Calculated properties

CrVO4-type VPO4 (space group Cmcm), temperature: 300 by r²SCAN (remark: without scattering by spins) -> κL along the highest-κ direction at 300 K (r2SCAN, BTE) 25.80 W m⁻¹ K⁻¹, mean κ_lat at 300 K with no phonon–isotope scattering (r2SCAN phonon BTE) 21.43 W m⁻¹ K⁻¹, r2SCAN phonon thermal conductivity in the a direction at 300 K from Boltzmann transport theory 25.80 W m⁻¹ K⁻¹, κL along b at 300 K (r2SCAN, phonon BTE) 20.23 W m⁻¹ K⁻¹, lattice thermal conductivity along [001] at 300 K obtained by solving the BTE with r2SCAN force constants 18.21 W m⁻¹ K⁻¹